Computed values

Task: estimate the RPBE result for the (211) surface of NpNi4As2 (P42/mnm).
Answer: adsorption energy of O by RPBE -0.964 eV, adsorption energy of OOH by RPBE 2.45 eV and adsorption energy of O less that of OOH by RPBE -3.41 eV

Q: What does RPBE give for the (100) cubic Rh$_{4}$SrAs$_{12}$ surface (Im$\bar{3}$)?
A: The adsorption energy of O by RPBE is 0.23 eV, the adsorption energy of CO by RPBE is -0.91 eV and the adsorption energy of O less that of CO by RPBE is 1.13 eV.

Task: estimate the RPBE result for the (110) cubic Cu$_{3}$IO$_{4}$ surface (Fm$\bar{3}$m).
Answer: adsorption energy of O by RPBE 2.01 eV, adsorption energy of OH by RPBE 0.83 eV and adsorption energy of O less that of OH by RPBE 1.18 eV

Q: What does RPBE give for the (111) orthorhombic FeB surface (Cmcm)?
A: The adsorption energy of O by RPBE is -0.249 eV.

Q: What does RPBE give for the (0001) rhombohedral PtTe surface (R$\bar{3}$m)?
A: The adsorption energy of O by RPBE is 2.07 eV, the adsorption energy of CO by RPBE is -0.01 eV and the adsorption energy of O less that of CO by RPBE is 2.079 eV.

Task: estimate the RPBE result for the (10$\bar{1}$4) hexagonal ZnCeGe surface (P6$_{3}$/mmc).
Answer: adsorption energy of O by RPBE -2.29 eV, adsorption energy of CO by RPBE -1.26 eV and adsorption energy of O less that of CO by RPBE -1.03 eV

Q: What does RPBE give for the (001) tetragonal Mo$_{5}$GeB$_{2}$ surface (I4/mcm)?
A: The adsorption energy of O by RPBE is -1.48 eV, the adsorption energy of C by RPBE is 0.52 eV and the adsorption energy of C less that of O by RPBE is 2.00 eV.

Task: estimate the RPBE result for the (001) surface of Mo3Si4 (I4/mmm) (slab: large).
Answer: adsorption energy of O by RPBE -0.23 eV

Task: estimate the RPBE result for the (110) surface of B2 FeCo (Pm-3m).
Answer: adsorption energy of O by RPBE -0.43 eV, adsorption energy of C by RPBE 1.70 eV and adsorption energy of C less that of O by RPBE 2.13 eV

Q: What does RPBE give for the (12-31) surface of Zr2Co12P7 (P-6)?
A: The adsorption energy of O by RPBE is -1.04 eV.

Task: estimate the RPBE result for the (10$\bar{1}$1) hexagonal Cu$_{2}$Th surface (P6/mmm).
Answer: adsorption energy of O by RPBE -2.375 eV, adsorption energy of OOH by RPBE 1.82 eV and adsorption energy of O less that of OOH by RPBE -4.19 eV

Q: What does RPBE give for the (110) tetragonal Mo$_{4}$VSi$_{3}$ surface (I4/mcm)?
A: The adsorption energy of O by RPBE is -0.81 eV.